Simulation summary

Within GGA-PBEsol, Hf substituting for Ti (site 2 of 2) in Ti3CrPt12 (P4/mmm) (1 in 6) is found to have a unit cell dimension a of 3.904 angstrom, a cell parameter along the c axis of 15.61 angstrom, a mean dopant-site bond length (CN = 12) of 2.782 angstrom and a ΔV/V (per-atom volumes) of 0.908 %. Within HISS, the CdGa₄Bi₄S(010) surface (R3m, No. 160) (4.4 Å thick film) is found to have a calculated band gap of 1.55 eV.